An In atom (bonded to 5 O; 2.93 Å from the defect) at interstitial H (charge -1; as a hydroxyl; nearest metals Ga at 2.4 Å, In at 2.5 Å, In at 2.7 Å, In at 2.9 Å and In at 3.1 Å) in amorphous InGaZnO4 (a-InGaZnO4) was studied in DFT-r2SCAN (remark: not checked against measurements; a learned potential made the glass; metals trap two of the electrons, and in HSE06 such forms are almost never as stable as charge +1; includes a lasting rearrangement of the glass; without the cell's charged background, about 0.2 eV higher per unit of positive charge; with the core hole its sign may differ), where its initial-state chemical shift of the In 1s binding energy from its mean in the defect-free film equals -0.20 eV and its initial-state In 1s core-level binding energy shift relative to the same atom in the defect-free structure equals -0.05 eV.